DFT results

Calculations on the oxidation of the Si–Ge bond in the SiGe cluster model SiH$_3$-GeH$_3$ by HO$_2$⁻ in water (3 extra explicit H2O, [etchant] = 1 M, multistep oxidation pathway) with LC-ωPBE-D3(BJ)/SMD//B3LYP-D4 (remark: this method missed its lab check; ωB97M-V's barriers for Ge and SiGe are far above those from measured etch rates) yield an activation free energy at 25 °C (largest rise from the reactants or any earlier minimum) of 72.3 kJ/mol and a common logarithm of the transition-state theory (TST) rate per bond per second in 1 molar etchant at 25 °C of 0.1. With HSE06 on r2SCAN geometries, we obtain for a Ga atom (neighbours O at 1.80, 1.81 and 1.83 Å; nearest metal In at 2.79 Å; 1.89 Å from the defect) with the most spin in its sphere at an O vacancy (charge +1; the missing O was bonded to 1 In, 1 Ga and 1 Zn; nearest metals Ga at 1.9 Å, In at 2.1 Å, Zn at 2.1 Å, Zn at 3.4 Å and Ga at 3.5 Å) in amorphous phase of In-Ga-Zn-O with 1:2:1 cation stoichiometry (remark: not checked against measurements; a learned potential made the glass; this method's Ga and In couplings were 30 to 70% too small in two measured radicals; the isotropic part lacks core polarization; this form is never the stable one in HSE06) an isotropic hyperfine coupling a$_{iso}$ of gallium-69 of 844 MHz, a smallest-magnitude principal value of the ⁶⁹Ga hyperfine tensor of 794 MHz, an intermediate-magnitude principal value of the ⁶⁹Ga hyperfine tensor of 796 MHz and a principal ⁶⁹Ga HFCC (largest in magnitude) of 941 MHz. With r2SCAN meta-GGA, we obtain for an O atom (bonded to 1 In, 1 Ga and 1 Zn; 3.01 Å from the defect) at an O vacancy holding one H (charge -1; as H on metal; the missing O was bonded to 2 In and 1 Ga; nearest metals In at 1.9 Å, In at 2.5 Å, Ga at 3.1 Å, Ga at 3.7 Å and Ga at 3.8 Å) in amorphous InGaZnO$_4$ (remark: such values missed their lab check; a learned potential made the glass; it may ionize in a larger cell; metals trap two of the electrons, and in HSE06 such forms are almost never as stable as charge +1) a ¹⁷O quadrupole coupling constant (C_Q) of 5.11 MHz and an asymmetry η$_Q$ of the quadrupole coupling tensor of 0.40. Calculations on an O atom (bonded to 3 In and 1 Zn; 3.87 Å from the defect) at interstitial H (charge -1; as H on metal; nearest metals In at 1.8 Å, In at 2.0 Å, In at 2.4 Å, In at 3.2 Å and In at 3.6 Å) in amorphous phase of In-Ga-Zn-O with 4:1:1 cation stoichiometry with r2SCAN meta-GGA (remark: such values missed their lab check; a learned potential made the glass; the structure isn't a minimum in HSE06; usually not the lowest form at this charge; includes a lasting rearrangement of the glass) yield a ¹⁷O quadrupole coupling constant (C_Q) of 2.33 MHz and an asymmetry η$_Q$ of the quadrupole coupling tensor of 0.56. With harmonic transition-state theory on r2SCAN+rVV10//rev-vdW-DF2, we obtain for the reaction TiBr4* + Al* → TiBr3* + AlBr* on Al-terminated Al3Ti(110) (remark: the same calculation in rev-vdW-DF2 missed its lab check on barriers; may include the slab's own magnetism; the program warned about an electronic state) a log10 of the forward rate constant in s⁻¹ at 200 °C, per site at unit coverages of 6.8, a log10 of the forward rate constant in s⁻¹ at 300 °C, per site at unit coverages of 7.9, a log10 of the forward rate constant in s⁻¹ at 400 °C, per site at unit coverages of 8.7 and a log10(k$_{rev}$/s⁻¹) at 300 °C, per site at unit coverages of 5.8. Calculations on isolated W_ad on Cu(100) (biaxial tension, ε = 1.5%) with r2SCAN+rVV10 (remark: functionals disagree on its spin) yield a shortest interatomic distance to Cu at the equilibrium adsorption site (lowest in energy) of 2.49 Å, an adatom height at the lowest-energy site, relative to the outermost atom of the clean surface of 1.67 Å, a q$_{Bader}$ at the most stable adsorption site of 0.25 e and a Hirshfeld spin moment (absolute value) of the adsorbed atom at its global-minimum adsorption site of 3.24 μB. Calculations on BaNiO3-type ZrBaSe$_3$ (DFT-r2SCAN optimised crystal structure) with r2SCAN + SOC (remark: without dispersion, so weakly bound layers or chains may lie too far apart; its Fermi surface is small, so slight doping could change this greatly; it has a gap, or nearly one, in some functional, so may be no metal) yield a v$_F$ (Fermi-surface average) of 1.92 ×10⁵ m/s. Calculations on an MFM capacitor at 0 V (ferroelectric: Pca21 Hf$_{0.5}$Zr$_{0.5}$O$_2$ (001), both electrodes: Cu (001)) (monodomain ordered-alloy ferroelectric 8 cation layers thick, fcc Cu constrained to its in-plane lattice, abrupt interfaces, polarization with respect to Fm-3m fluorite) with RPBE on r2SCAN+rVV10 geometries (remark: the same calculation in HSE06 missed its lab check) yield an electron Schottky barrier height with polarization pointing away from the interface of 1.69 eV, an electron Schottky barrier height with polarization pointing toward the interface of 1.74 eV, a p-type Schottky barrier with polarisation pointing away from the interface of 2.46 eV and a hole injection barrier at the electrode to which the polarization points of 2.40 eV. Calculations on Al vacancy in Os2Al3 (I4/mmm) (the 2a Al site) with r2SCAN + dilute-defect thermodynamics (remark: not checked against measurements) yield a low-temperature effective formation energy at exact stoichiometry of 3.99 eV. Calculations on SiHCl$_3$(ads) → SiHCl$_2$(ads) + Cl(ads) on Si-terminated Mo$_5$Si$_3$(110) with optB88-vdW//rev-vdW-DF2 (remark: the same calculation in rev-vdW-DF2 missed its lab check) yield a reaction barrier measured from the adsorbed reactant of 0.40 eV and an E$_{TS}$ relative to the gas-phase reactant of -0.07 eV. With r2SCAN meta-GGA, we obtain for a H$_\text{i}$ center in zinc-blende ZnS (No. 216) (lowest-energy structure on the migration pathway) (remark: not checked against measurements) an Ω$_{rel}$ for q = -1 with E$_F$ at the valence-band maximum of 3.5 Å3 and a trace of the relaxation volume tensor for q = -1, E$_F$ at the CBM of -5.9 Å3. With HISS, we obtain for N_O in amorphous In-Ga-Zn-O (In:Ga:Zn = 1:1:4) (O site, originally CN = 4 with r(O–Zn) = 1.99, 2.03, 2.04, 2.09 Å) (remark: a learned potential made the glass; not checked against measurements, and a related check on crystals missed; a single hole may be bound too weakly; one site in one model) a charge-state transition level (+/0) under the CBM of 1.38 eV, a charge-state transition level (0/−) under the CBM of 1.34 eV, a charge-state transition level (+/0) referenced to the VBM of 1.90 eV and a charge-state transition level (0/−) referenced to the VBM of 1.94 eV.